Simulation summary

With r2SCAN-D4//PBE0-D3(BJ), we obtain for the gas-phase reaction InCl2(NEt2) → InHCl2 + EtN=CHMe (remark: not checked against measurements) a reaction enthalpy at 298 K of 76.6 kJ/mol. Calculations on the gas-phase reaction SiCl4 → SiCl3 + Cl with ωB97M-V//PBE0-D3(BJ) yield a reaction enthalpy at 298 K of 462.3 kJ/mol. Calculations on the gas-phase reaction SbH2(OiPr) → SbH3 + Me2CO with ωB97M-V//PBE0-D3(BJ) (remark: not checked against measurements) yield a reaction enthalpy at 298 K of 46.9 kJ/mol, a Gibbs energy of reaction at 298 K and 1 bar of 0.0 kJ/mol, a Gibbs energy of reaction at 500 K and 1 bar of -32 kJ/mol and a Gibbs energy of reaction at 700 K and 1 bar of -63 kJ/mol. Calculations on the gas-phase reaction AlEt3 + H2S → AlEt2(SH) + C2H6 with PBE0-D3(BJ) (remark: not checked against measurements) yield a reaction enthalpy at 298 K of -134.9 kJ/mol and a reaction entropy at 298 K and 1 bar of -4 J/(mol K). With optB88-vdW//PBE0-D3(BJ), we obtain for the gas-phase reaction MoO2Cl → MoOCl + O (remark: not checked against measurements) a reaction enthalpy at 298 K of 673.4 kJ/mol. With r2SCAN-D4//PBE0-D3(BJ), we obtain for the gas-phase reaction SiF2I2 → SiF2I + I a reaction enthalpy at 298 K of 294.4 kJ/mol. Calculations on the gas-phase reaction VOCl3 + NH3 → VOCl2(NH2) + HCl with ωB97M-V//PBE0-D3(BJ) (remark: not checked against measurements) yield a reaction enthalpy at 298 K of 21.5 kJ/mol, a Gibbs energy of reaction at 298 K and 1 bar of 21 kJ/mol, a Gibbs energy of reaction at 500 K and 1 bar of 20 kJ/mol and a Gibbs energy of reaction at 700 K and 1 bar of 18 kJ/mol. With PBE0-D3(BJ)//ωB97X-D3(BJ), we obtain for the gas-phase silylation reaction MoO$_2$I$_2$ + SiH$_4$ → MoO$_2$(SiH$_3$)I + HI (remark: not checked against measurements; a species has a lower, rearranged form) a reaction enthalpy at 298 K of 111.9 kJ/mol.